[DFT (r2SCAN)] BaSrAu2P2 (space group P-3m1): field gradient Vzz (Au) = 55.1 ×10²¹ V/m², field gradient's asymmetry (Au) = 0.00, quadrupole coupling size (Au) = 728 MHz, highest NQR line (Au) = 364 MHz